Computed values

BN (F-43m), C on B's site next to C on B's site, charge +1, spin 1/2, about Cs symmetry, nucleus: B with 4 N at 1.55 to 1.57 Å, 2.34 Å from the atom with the most spin
functional: HSE06
remark: in a test radical the isotropic part was over 25% off the all-electron value
a$_{iso}$(¹¹B): 22.4 MHz
dipolar hyperfine coupling T of ¹¹B (A∥ = a$_{iso}$ + 2T): 1.80 MHz